compound & symmetry & case & method & remark & result \\
\hline
CuNaRbBr$_{4}$ & #119 & - & HSE06 & - & total magnetic moment per atom 0.14 μ_B/atom \\
CoCu$_{3}$ & #44 & - & MACE-MPA-0 (machine-learned potential) & - & lowest zone-center optical phonon frequency (negative if imaginary) 104.0 cm^-1 \\
HfZrO4 & Pmmn & - & PBEsol & doubtful & hole conductivity effective mass (directional harmonic mean) 1.721 m_e \\
FeSrCO$_{2}$ & #123 & -4.5% [001] uniaxial strain, lateral dimensions fixed & PW91+U & - & D(E) averaged from about 0.2 eV below to about 0.2 eV above E$_{F}$ 0.213 states/eV per atom; degree of spin polarisation around E$_{F}$ 23.73 %; maximum atom-resolved spin moment 2.923 μB; E$_{strained}$ − E$_{unstrained}$ 19.96 meV per atom; σ (uniaxial, tension positive) -12.18 GPa \\